Computed values

| Crystal | Symmetry | Case | Functional | Remark | Result |
|---|---|---|---|---|---|
| Pb3ZrTi2O9 | P4/mmm | - | DFT (PBE) | - | V/N 13.3 Å³ per atom |
| ordered NiGe$_{0.5}$Si$_{0.5}$ | Pmn2$_1$, no. 31 | +1% (010) biaxial strain | PET-OMat-S (machine-learned potential) | - | V/N 13.0 Å³ per atom |
| Au-Ag-In-Sn compound Au$_2$AgInSn$_4$ | P2/m, no. 10 | - | PET-OMat-S (machine-learned potential) | without LO-TO splitting | top zone-centre optical mode 159 cm^-1 |
| BaSnBr$_4$ (barium tin bromide) | P4/nmm, no. 129 | - | rVV10 | - | V/N 33.1 Å³ per atom |